anion-doped polar o-Hf$_{0.5}$Zr$_{0.5}$O$_2$ with 3.12% of the anion sites occupied by N and 1.56% of the O sites vacant as charge compensation, (001) epitaxial film, biaxial strain of 0%, alloy modelled by one Hf$_{16}$Zr$_{16}$O$_{61}$N$_2$ SQS, spatially uniform switching via a tetragonal structure | r2SCAN (remark: not checked against measurements; the tetragonal structure is distorted) | transition-state energy for polarization switching, relative to the initial polar state: 52.9 meV per formula unit | ΔE between final and initial polarization states, E$_{final}$ − E$_{initial}$, with dopants kept on their original sites: 11.1 meV per formula unit | switched charge density along c divided by two (P$_s$): 47.9 μC cm⁻²
ZrSi$_2$ in Cmcm, no. 63, vacancy-mediated migration of Re, on Zr's site, paired with a Zr vacancy, axes c < a < b | optB86b-vdW on r2SCAN geometries (remark: not checked against measurements) | solute–vacancy binding energy (positive = attractive): 0.38 eV
interstitial O near the interface of amorphous Al2O3 on bixbyite In2O3(001), 0.0 Å into the amorphous Al2O3 from interface 2, bonded to 1 Al + 1 In + 1 O at charge +2, bonded to 4 In at charge -2 | HSE06 (remark: one site in one model; not converged with the cell's size; this method missed its lab check; includes rebonding) | mass-weighted displacement ΔQ between charge states +2 and 0: 10.9 amu^½ Å
O vacancy near the amorphous La$_2$O$_3$/amorphous HfO$_2$ interface, a-La$_2$O$_3$ side, 1.5 Å from interface 2, local coordination 1 Hf + 2 La | HSE06 (remark: one site in one model; shallow levels aren't counted; a lower structure may be missing) | stable charge state at the a-La$_2$O$_3$ VBM: 2 e | q(E$_F$ = E$_{CBM}$), a-La$_2$O$_3$: 0.00 e
beta-Ga$_2$O$_3$, $\mathrm{Ca_{Ga}}$-$\mathrm{Sn_{Ga}}$ associate, charge +1, spin 1/2, on the Ga site with 6 O at a mean 2.00 Å and the Ga site with 6 O at a mean 2.00 Å, about C1 symmetry, nucleus: O with 2 Ga at 1.90 to 2.06 Å and 1 Ca at 2.30 Å, with the most spin | DD-PBE0 on HSE06 geometries | Fermi contact hyperfine coupling a$_{iso}$ of ¹⁷O: -57.0 MHz | ¹⁷O anisotropic hfi parameter (A∥ − a)/2: -127 MHz | ¹⁷O quadrupolar coupling constant C$_Q$: -14.3 MHz | net unpaired spin inside the atomic Voronoi polyhedron: 0.857 electrons
ordered Hf$_{0.5}$Zr$_{0.5}$O$_2$ in P$\bar{1}$, no. 2, point defect $\mathrm{Re_{Hf}}$, ordered alloy | HSE06 | nearest-neighbour Re–O distance, charge state +3: 1.80 Å | Re off-site displacement, q = +3: 0.03 Å | nearest-neighbour Re–O distance, charge state +2: 1.84 Å | Re off-site displacement, q = +2: 0.05 Å | nearest-neighbour Re–O distance, charge state +1: 1.94 Å | Re off-site displacement, q = +1: 0.04 Å
amorphous In-Zn oxide (In:Zn = 1:3), In atom (bonded to 5 O at 2.11 to 2.20 Å), defect-free, quenched sample 6 | LAK on r2SCAN geometries (remark: such values missed their lab check, which had only other elements; a learned potential made the glass) | ¹¹⁵In C_Q: 167 MHz
amorphous In-Ga-O with In:Ga = 2:1, In atom (with a share of the trapped electrons; neighbours O at 2.11, 2.12 and 2.15 Å; nearest metal In at 2.75 Å; 1.8 Å from the defect) at an O vacancy (charge 0; the missing O was bonded to 4 In; nearest metals In at 1.8 Å, In at 2.1 Å, In at 2.3 Å, In at 2.7 Å and Ga at 3.7 Å) | HSE06 ΔSCF on r2SCAN geometries (remark: not checked against measurements; a learned potential made the glass) | indium 3d core-level binding energy minus its mean value in the film without defects: 0.00 eV
HfSiO$_4$ in I4$_1$/amd, no. 141, $\mathrm{B_{Si}}$-$\mathrm{B_{Si}}$ associate, charge -1, spin 1/2, about C1 symmetry, nucleus: O with 1 B at 1.44 Å and 2 Hf at 2.13 to 2.21 Å, 2.48 Å from the atom with the most spin | HSE06 (remark: this charge is never the stable one) | ¹⁷O principal hyperfine coupling constant (smallest in magnitude): 4.07 MHz | ¹⁷O HFC principal value A$_{ii}$ (second largest in magnitude): 4.22 MHz | largest-magnitude principal value of the ¹⁷O hyperfine tensor: -22.1 MHz | core-polarization contribution to the ¹⁷O isotropic hyperfine coupling constant: 7.13 MHz
Ta(CH$_3$)(NH$_3$)Cl$_2$* decomposition to Ta(NH$_3$)Cl$_2$* and CH$_3$* over the N-terminated (10$\bar{1}$1) facet of epsilon-TaN | harmonic transition-state theory on r2SCAN+rVV10//rev-vdW-DF2 (remark: the same calculation in rev-vdW-DF2 missed its lab check on barriers) | decadic logarithm of the forward rate coefficient in s⁻¹ at 200 °C: 7.1 | decadic logarithm of the forward rate coefficient in s⁻¹ at 300 °C: 8.3 | decadic logarithm of the forward rate coefficient in s⁻¹ at 400 °C: 9.1
Pd at the (11-22)[1-100] symmetric tilt grain boundary in hcp Ru, substituting for Ru 1.2 Å from the boundary plane, one solute atom per 0.95 nm² | r2SCAN (remark: this method missed its lab check) | energy of the segregated solute minus that of the solute on a substitutional site in bulk Ru: -0.13 eV
gaseous CdF2, name: cadmium difluoride | binary-encounter-Bethe (BEB) theory on Hartree-Fock orbitals with an ωB97M-V threshold (remark: this method missed its lab check) | peak value of the total electron ionisation cross-section Q$_{ion}$: 6.05 Å²